{"compound": "antipolar Pbca-Hf₀.₅Zr₀.₅O₂ with 6.25% of the host cations replaced by aluminum and 1.56% of the oxygen sites left vacant to compensate", "system": "on a (001) polar-phase template at -2% epitaxial strain, in its own energetically favored orientation, one Hf₁₅Zr₁₅Al₂O₆₃ quasirandom configuration", "method": "LDA", "remark": "not checked against measurements", "minimum pseudocubic lattice parameter [Å]": 4.878, "intermediate pseudocubic lattice constant [Å]": 5.075, "largest pseudocubic lattice parameter [Å]": 5.176}
{"compound": "RuBr(CO)₃ + Br⁺ + 2e⁻ channel in the electron ionization of gas-phase RuBr₂(CO)₃", "method": "B2GP-PLYP-D3(BJ)//ωB97X-D3(BJ)", "remark": "not checked against measurements", "thermochemical threshold at 0 K [eV]": 14.29}
{"compound": "CH₂CHCH* dissociation to C₂H₂* + CH₂* on CoSi₂(111)-Si", "method": "RPBE//rev-vdW-DF2", "ETS − EIS, with the adsorbed reactant as initial state [eV]": 1.00}
{"compound": "hexagonal La₂O₃", "system": "oxygen-site chlorine (ClO), site 1a, local environment La: 6, O: 6, mean bond length at the site 2.94 Å", "method": "DD-RSH-CAM", "nearest-neighbour Cl–La distance, charge state +1 [Å]": 2.92, "Cl dopant offset from the lattice site at q = +1 [Å]": 0.00, "nearest-neighbour Cl–La distance, charge state 0 [Å]": 2.91, "Cl dopant offset from the lattice site at q = 0 [Å]": 0.00}
{"compound": "bare NiAl(110)", "system": "C atom (in C2H6Ga; bonded to 3 H and Ga; one of 2 alike) of reacted GaMe3 (split into C2H6Ga (on Ni) and CH3 (on Al and Ni)), coverage 1.08 per nm²", "method": "r2SCAN ΔSCF on r2SCAN+rVV10 geometries", "remark": "not checked against measurements; other products may be lower", "C 1s core-level shift (CLS) referenced to C with 3 H and one Ga as bonded neighbors in the free TMGa molecule, corrected by adding the work function of the adsorbate-free surface [eV]": -1.49, "initial-state part of the C 1s shift (relative to C bonded to 3 H and Ga in gaseous GaMe3, after adding the adsorbate-free surface's work function) [eV]": 0.82, "final-state (screening) part of the C 1s shift (relative to C bonded to 3 H and Ga in gaseous GaMe3, after adding the adsorbate-free surface's work function) [eV]": -2.31}
{"compound": "Mo at the (11-21)[1-100] symmetric tilt grain boundary in hcp Ru", "system": "substituting for Ru 1.9 Å from the boundary plane, one solute atom per 0.84 nm²", "method": "r2SCAN", "remark": "this method missed its lab check", "solute segregation energy, referenced to a substitutional site in bulk Ru (negative values favour segregation) [eV]": -0.12}
{"compound": "the third transition state in the aqueous cleavage of the Si-Si bond of Si(OH)3-SiH3 (a cluster model of silicon) by water (helped by NH3)", "system": "3 further explicit waters, etchant at 1 mol/L, associative path; at this point: H transfer", "method": "ωB97M-V/SMD//B3LYP-D4", "IAO charge on the central Si atom [e]": 1.91, "partial charge on the leaving silicon from intrinsic atomic orbital analysis [e]": -0.05}
{"compound": "the gas-phase reaction ZnMe(StBu) → ZnMe(SH) + Me2C=CH2", "method": "transition-state theory on CCSD(T)//PBE0-D3(BJ)", "remark": "not checked against measurements", "lg(k∞/s⁻¹) at T = 200 °C": -12.7, "lg(k∞/s⁻¹) at T = 300 °C": -7.9, "lg(k∞/s⁻¹) at T = 400 °C": -4.6}
{"compound": "zinc blende GaAs", "space_group": "F4̄3m", "system": "arsenic-site nitrogen next to a gallium monovacancy (NAs–VGa), charge -2, spin 1/2, about C1 symmetry, nucleus: As with 3 Ga at 2.43 to 2.47 Å, 3.52 Å from the atom with the most spin", "method": "HSE06", "remark": "the isotropic part lacks core polarization; in a test radical the isotropic part was over 25% off the all-electron value", "⁷⁵As principal hyperfine coupling constant of smallest magnitude [MHz]": 309, "principal HFCC A(⁷⁵As), intermediate in magnitude [MHz]": 314, "⁷⁵As principal hyperfine coupling constant of largest magnitude [MHz]": 543}
{"compound": "non-polar orthorhombic (Pbcn) HfO2 with uncompensated vacancies on 1.56% of the O sites", "system": "fully relaxed Hf₃₂O₆₃ supercell", "method": "r2SCAN", "remark": "not checked against measurements", "minimum pseudocubic lattice parameter [Å]": 4.911, "intermediate pseudocubic lattice constant [Å]": 5.215, "largest pseudocubic lattice parameter [Å]": 5.725}
{"compound": "vacancy on an outer site of N in free-standing monolayer WSi2N4", "method": "rev-vdW-DF2", "remark": "not checked against measurements", "ΔHf(q = 0) vs N₂ gas [eV]": 5.28}
{"compound": "a-Si₃N₄ with an areal density of 4.3 per nm² for NH₂ and 4.3 per nm² for NH", "system": "reaction N-H* + Hf(MeCp)2Me2 → N-Hf(MeCp)2Me* + CH4 (Hf(MeCp)2Me2 = dimethylbis(methylcyclopentadienyl)hafnium) at a full inhibitor layer of acetic acid (bound by AcOH + NH2* → C2H3O2* + NH3; 4.3 per nm²), less one molecule per cell,, surface cell area 1.16 nm²", "method": "rev-vdW-DF2//r2SCAN+rVV10", "remark": "not checked against measurements; crowded by its periodic images; its edge-sharing tetrahedra may be unusually reactive; one patch of a glass that a learned potential made; the slab has a lower form", "activation barrier relative to the adsorbed state [eV]": 1.87}
{"compound": "tetragonal TiPbO₃", "space_group": "P4mm", "system": "lead-site zirconium (ZrPb)", "method": "HSE06", "emission bandwidth at room temperature for hole capture by a center of charge +1 [eV]": 0.65}
{"compound": "bare Rh(111)", "system": "O atom (bonded to H and C) of intact adsorbed acetic acid, coverage 1.01 per nm²", "method": "r2SCAN ΔSCF on r2SCAN+rVV10 geometries", "remark": "not checked against measurements", "XPS chemical shift of O 1s vs. O bonded to H and C in the free AcOH molecule, corrected by adding the adsorbate-free surface's work function [eV]": -1.85, "initial-state part of the O 1s shift (relative to O bonded to H and C in gaseous AcOH, after adding the adsorbate-free surface's work function) [eV]": 1.24, "final-state (screening) part of the O 1s shift (relative to O bonded to H and C in gaseous AcOH, after adding the adsorbate-free surface's work function) [eV]": -3.09}
{"compound": "Ni-for-Pt substitution in a freestanding 1T-phase PtSe₂ monolayer", "method": "HSE06", "remark": "such values missed their lab check", "(0/−) level relative to the valence band maximum [eV]": 1.31, "(0/−) level's depth below the conduction band minimum [eV]": 0.67, "charge-state transition energy E(0/-1) on the absolute vacuum scale [eV]": -4.82, "(−/2−) level relative to the valence band maximum [eV]": 2.14, "(−/2−) level's depth below the conduction band minimum [eV]": -0.16, "charge-state transition energy E(-1/-2) on the absolute vacuum scale [eV]": -3.99}
{"compound": "InGaZnO4", "space_group": "P2/m", "system": "Zn on Ga's site next to Zn on Ga's site, Ga and Zn ordered in rows, charge 0, spin 1, about C2h symmetry, nucleus: Zn with 4 O at 1.93 to 2.01 Å, part of the defect, 2.01 Å from the atom with the most spin, mean of 2 alike", "method": "r2SCAN on HSE06 geometries", "remark": "the sign means little, as η is near 1", "CQ(⁶⁷Zn) [MHz]": 13.7}
{"compound": "LiCl(g) + e⁻ → Li⁻(g) + Cl(g)", "method": "PBE0-D3(BJ)//ωB97X-D3(BJ)", "remark": "not checked against measurements", "thermochemical threshold at 0 K [eV]": 4.13}
{"compound": "Si dangling bond (backed by two O and one Si) with added OH near the interface of SiO2 on Si0.75Ge0.25(110) strained to Si", "system": "1.4 Å from interface 1 on the amorphous SiO₂ side", "method": "HSE06", "remark": "one site in one model; the site was built around H, so may be tight; a lower structure may be missing; not checked against measurements", "passivation reaction energy (negative if exothermic) exchanging atoms with O2 molecules and H2 molecules (Fermi level at mid-gap of Si0.75Ge0.25) [eV]": -4.98, "passivation reaction energy (negative if exothermic) from H2O, releasing 1/2 H2 (Fermi level at mid-gap of Si0.75Ge0.25) [eV]": -2.37}
{"compound": "supported Mo3 cluster on SiO₂(101) in the α-cristobalite phase, terminated with 4.9 Si-H groups/nm²", "system": "most stable structure located, not reacted with the substrate", "method": "r2SCAN+rVV10", "remark": "this method missed its lab check; rests on an intact structure that is metastable against reacting with the surface", "energy gain per atom on clustering of isolated adatoms (positive if clustering is favorable) [eV]": 1.44, "energy cost of splitting off one atom as an isolated adatom [eV]": 1.77, "E/atom above the bulk metal [eV]": 4.31, "Eb = (E_slab + n E_atom − E_cluster/slab)/n [eV]": 1.68}
{"compound": "HfO₂ (Pca2₁) doped with Ce at 9.38% of the cation sublattice", "system": "at zero stress, single quasirandom Hf₂₉Ce₃O₆₄ supercell without domain walls, tensor axes: 1 long axis, 3 along P (P = 0 in fluorite)", "method": "LDA", "remark": "not checked against measurements", "second-order elastic constant C11 [GPa]": 405, "second-order elastic constant C22 [GPa]": 406, "second-order elastic constant C33 [GPa]": 394, "second-order elastic constant C23 [GPa]": 146, "second-order elastic constant C13 [GPa]": 139, "second-order elastic constant C12 [GPa]": 169}
{"compound": "CH₂N adsorbed on the Co(0001) surface", "method": "rev-vdW-DF2", "q_Bader(ads) [e]": -0.65, "ΔΦ upon adsorption (1 adsorbate per 0.85 nm²) [eV]": -0.42, "highest harmonic vibrational frequency of the adsorbate [cm-1]": 3067}
{"compound": "the reaction Ni(dmap)* → Ni(CH3N(CH3)CH2C(CH3)O)* + H* on Ni-terminated δ-Ni2Si(100) (axes b < a < c)", "system": "dmap: 1-dimethylamino-2-propoxide", "method": "rev-vdW-DF2", "dTS(C-H), breaking bond [Å]": 1.93, "absolute value of the transition-state imaginary frequency, frozen slab [cm-1]": 247, "transition-state net Bader charge of the adsorbate [e]": -0.23, "zero-point energy contribution to the forward activation barrier [eV]": -0.20}
{"compound": "acetylacetone (enol) adsorbed on Si(100)-(2×1), with one F on each dimer atom", "system": "molecularly adsorbed at 0.85 per nm²", "method": "r2SCAN+rVV10", "total Bader charge summed over the adsorbate atoms, net of nuclear charge [e]": 0.04, "shift in the local vacuum level above the surface upon adsorption [eV]": -1.11}
{"compound": "S substituting for one Si atom at a depth of 0.3 Å in Ni/Si-terminated NiSi(111)", "system": "shortest axis b, longest axis c", "method": "rev-vdW-DF2", "remark": "this method missed its lab check on pure metals", "energy to replace one silicon atom with sulfur, using gaseous H₂S minus H₂ as the source and solid silicon as the sink [eV]": -0.54, "ΔE_seg (this site minus the equivalent site at 4.9 Å depth) [eV]": -1.36}